DFT results

DFT (r2SCAN) predicts that LuAl3C3 in P63/mmc, hexagonal (remark: has imaginary modes) has a most imaginary phonon frequency of -89 cm-1 and a highest phonon frequency of 847 cm-1.
DFT (r2SCAN) gives Mg3WN4 in Pmn21, orthorhombic a mean phonon frequency (Mg) of 320 cm-1, a mean phonon frequency (W) of 203 cm-1 and a mean phonon frequency (N) of 560 cm-1.
r²SCAN+U predicts that RbK2Mn2F7 in I4/mmm, tetragonal has a volume of 16 Å³ per atom.
DFT (r2SCAN) predicts that CuHg2BS4 in I-4, tetragonal has a calculated band gap of 0.4 eV.
DFT (r2SCAN) gives CdSiN2 in Pna21, orthorhombic a highest polar longitudinal frequency of 1018 cm-1.
r²SCAN+rVV10 gives FeNbTe3 in P21/m, monoclinic (at 300 K) a median speed (heat carriers along the best direction) of 1.4 km/s and a median lifetime (heat carriers along the best direction) of 16 ps.
r²SCAN+U predicts that BaSrMn2O5 in P4/mmm, tetragonal has a rms displacement at 298 K (O, c) of 0.089 Å and a rms displacement at 298 K (O, perpendicular to c) of 0.074 Å.
DFT (r2SCAN) predicts that Mg2TaN3 in Cmc21 has a rms displacement along one axis at 0 K (Mg) of 0.051 Å, a rms displacement along one axis at 0 K (Ta) of 0.027 Å and a rms displacement along one axis at 0 K (N) of 0.053 Å.
r²SCAN+U gives neodymium ferroborate in R32, rhombohedral (at 300 K) a lattice thermal conductivity of 3.8 W/(m K), an isotopically pure lattice thermal conductivity of 3.8 W/(m K), a lattice thermal conductivity in 100 nm grains of 3.3 W/(m K), a lattice thermal diffusivity of 1.5 mm²/s, an isochoric heat capacity of 2.59 MJ/(m³ K) and a heat capacity weighted anharmonic linewidth percent of frequency of 2.2.
r²SCAN+rVV10 predicts that Fe2P-type barium chloride (at 300 K) has a frequency below which heat is carried (50%) of 35 cm-1 and a frequency below which heat is carried (90%) of 108 cm-1.
hybrid DFT (HSE06) predicts that MoN2F4 in P-1, triclinic has an electronic permittivity of 2.17, a refractive index of 1.47, a birefringence of 0.198, a reflectance below the gap of 0.036 and an electronic polarisability of 7.32 Å³ per formula unit.
DFT (r2SCAN) gives BaBiAsO6 in P312 (remark: without LO-TO splitting) a highest zone-center phonon of 658 cm⁻¹.
r²SCAN+rVV10 gives MgGa2Te4 in P-42m, tetragonal (at 600 K) a frequency below which heat is carried (50%) of 35 cm-1 and a frequency below which heat is carried (90%) of 77 cm-1.
DFT (r2SCAN) predicts that Cr4GeS8 in F-43m, cubic (at 600 K) has a lattice thermal conductivity of 6.2 W/(m K), an isotopically pure lattice thermal conductivity of 6.2 W/(m K), a lattice thermal conductivity in 100 nm grains of 3.7 W/(m K), a lattice thermal diffusivity of 2.9 mm²/s, an isochoric heat capacity of 2.17 MJ/(m³ K) and a heat capacity weighted anharmonic linewidth percent of frequency of 1.3.
DFT (r2SCAN) gives TaVC2 in R-3m, rhombohedral a highest phonon frequency of 715 cm-1, a mean phonon frequency of 398 cm-1, a Debye temperature of the mean phonon frequency of 763 K, a widest phonon gap of 223 cm-1, a zero point energy of 74.0 meV/atom and an isochoric specific heat at 298 K of 0.281 J/(g K).
DFT (r2SCAN) predicts that 3R-tungsten disulfide in R3m, rhombohedral has a band gap's slope at 300 K (by vibrations at a fixed lattice) of -0.19 meV/K, a band gap's zero point shift (by vibrations at a fixed lattice) of -36 meV and a band gap's shift at 300 K (by vibrations at a fixed lattice) of -71 meV.
DFT (r2SCAN) predicts that lithium zinc thiophosphate in I-4, tetragonal (remark: without LO-TO splitting) has a highest zone-center phonon of 548 cm⁻¹.
r²SCAN+rVV10 gives MgCdTe2 in P-4m2, tetragonal a rms displacement along one axis at 298 K (Mg) of 0.144 Å, a rms displacement along one axis at 298 K (Cd) of 0.152 Å and a rms displacement along one axis at 298 K (Te) of 0.131 Å.
DFT (r2SCAN) gives Cu4ZnFeGe2S8 in Amm2, orthorhombic an isochoric specific heat at 298 K of 0.462 J/(g K).
r²SCAN+rVV10 predicts that TiP2O6F2 in P-3, trigonal has a highest phonon frequency of 1276 cm-1, a highest longitudinal phonon frequency at gamma of 1259 cm-1, a mean phonon frequency of 500 cm-1, a Debye temperature of the mean phonon frequency of 959 K, a widest phonon gap of 261 cm-1 and a zero point energy of 93.0 meV/atom.
r²SCAN + spin-orbit coupling predicts that positive charge carriers (holes) in Ag2GaAlTe4 in I-4, tetragonal has a highest power factor over relaxation time (with a coefficient of at least 100 microvolt per K, 300 K) of 5.3 ×10¹⁰ W/(m K² s).
DFT (r2SCAN) gives CuAlTeS in Cc, monoclinic an elastic constant (C11) of 115 GPa, an elastic constant (C12) of 33.1 GPa, an elastic constant (C13) of 57.8 GPa, an elastic constant (C22) of 115 GPa, an elastic constant (C23) of 57.4 GPa and an elastic constant (C33) of 98.8 GPa.
DFT (r2SCAN) predicts that CuGaSeS in Cc, monoclinic (remark: signs depend on the cell's orientation) has a second-harmonic coefficient (d31) of -34.8 pm/V, a second-harmonic coefficient (d32) of 31.3 pm/V, a second-harmonic coefficient (d13) of -15.6 pm/V, a second-harmonic coefficient (d11) of -13.3 pm/V, a second-harmonic coefficient (d12) of -5.72 pm/V and a second-harmonic coefficient (d33) of -3.00 pm/V.
DFT (r2SCAN) gives Ag6ZrF12 in R-3, rhombohedral (remark: without LO-TO splitting) a highest zone-center phonon of 579 cm⁻¹.